First-principles data

Calculations on Ca2V3O8 (space group P63, no. 173) (temperature: 300 K) with r²SCAN+U yield a percentage ratio of third-order to harmonic forces under classical thermal sampling of 16, a four-phonon percentage of the total scattering rate of heat-carrying phonons of 8 and a coherence contribution to lattice thermal conductivity in percent of 29.
With DFT-r2SCAN, we obtain for SrAlSiH (space group P3m1, no. 156) (temperature: 300 K) a percentage ratio of third-order to harmonic forces under classical thermal sampling of 19, a four-phonon percentage of the total scattering rate of heat-carrying phonons of 8 and a coherence contribution to lattice thermal conductivity in percent of 1.
With DFT-r2SCAN, we obtain for Zr2RuPtBi2 (space group I-42d) (at 600 K) a percentage ratio of third-order to harmonic forces under classical thermal sampling of 19, a four-phonon percentage of the total scattering rate of heat-carrying phonons of 6 and a coherence contribution to lattice thermal conductivity in percent of 5.
With r²SCAN+rVV10, we obtain for KCeSiS4 (space group P21, no. 4) (temperature: 300 K) a percentage ratio of third-order to harmonic forces under classical thermal sampling of 18, a four-phonon percentage of the total scattering rate of heat-carrying phonons of 9 and a coherence contribution to lattice thermal conductivity in percent of 14.
Calculations on SrCa4P8 (space group C2/m, no. 12) (temperature: 300 K) with DFT-r2SCAN yield a percentage ratio of third-order to harmonic forces under classical thermal sampling of 18, a four-phonon percentage of the total scattering rate of heat-carrying phonons of 7 and a coherence contribution to lattice thermal conductivity in percent of 4.
Calculations on Sr6FeIr2O12 (space group C2/m, no. 12) (temperature: 300 K) with r²SCAN+U yield a percentage ratio of third-order to harmonic forces under classical thermal sampling of 16 and a four-phonon percentage of the total scattering rate of heat-carrying phonons of 15.
Calculations on GeNb2O6 (space group Cc, no. 9) (temperature: 300 K) with DFT-r2SCAN yield a percentage ratio of third-order to harmonic forces under classical thermal sampling of 14, a four-phonon percentage of the total scattering rate of heat-carrying phonons of 4 and a coherence contribution to lattice thermal conductivity in percent of 12.
With DFT-r2SCAN, we obtain for CrUSe3 (space group Pnma, no. 62) (temperature: 300 K) a percentage ratio of third-order to harmonic forces under classical thermal sampling of 19, a four-phonon percentage of the total scattering rate of heat-carrying phonons of 14 and a coherence contribution to lattice thermal conductivity in percent of 14.
Calculations on ScVSbO6 (space group C2/c, no. 15) (temperature: 300 K) with r²SCAN+U yield a percentage ratio of third-order to harmonic forces under classical thermal sampling of 14, a four-phonon percentage of the total scattering rate of heat-carrying phonons of 3 and a coherence contribution to lattice thermal conductivity in percent of 7.
With DFT-r2SCAN, we obtain for Li2Ba2US5 (space group C2/m) (at 300 K) a percentage ratio of third-order to harmonic forces under classical thermal sampling of 20, a four-phonon percentage of the total scattering rate of heat-carrying phonons of 6 and a coherence contribution to lattice thermal conductivity in percent of 4.
With r²SCAN+U, we obtain for MgMn2WO6 (space group P21/c, no. 14) (temperature: 300 K) a percentage ratio of third-order to harmonic forces under classical thermal sampling of 16, a four-phonon percentage of the total scattering rate of heat-carrying phonons of 21 and a coherence contribution to lattice thermal conductivity in percent of 26.
With r²SCAN+rVV10, we obtain for Se2S (space group C2, no. 5) (temperature: 600 K) a percentage ratio of third-order to harmonic forces under classical thermal sampling of 27, a four-phonon percentage of the total scattering rate of heat-carrying phonons of 20 and a coherence contribution to lattice thermal conductivity in percent of 11.